Formula  System  Functional  Remark  C 1s binding energy (referenced to the vacuum level of the adsorbate-free surface, calibrated to one measured line) [eV]
a-SiO2 (4.1 OH/nm²)  C atom (in CH3; bonded to 3 H, and to Si of the surface) of reacted AlMe3 (split into C2H6Al (on O) and CH3 (on Si)), surface concentration Γ = 0.69 nm⁻²  r2SCAN ΔSCF on r2SCAN+rVV10 geometries  its lab check passed, but had no case like this; one small patch, and a learned potential made the glass; the surface is metastable, as it has a lower form; other products may be lower  290.57